Simulation summary

Q: What does PBE give for monoclinic GeSi2O6 (space group C2, #5) (+1% isotropic strain within the (001) plane)?
A: The cell length a is 8.895 Å, the length of lattice vector b is 5.055 Å, the cell length c is 5.552 Å, the crystal density is 2.991 g/cm³, the mean nearest-neighbor separation is 1.645 Å and the shortest center-to-vertex distance in the Ge coordination polyhedron is 1.753 Å.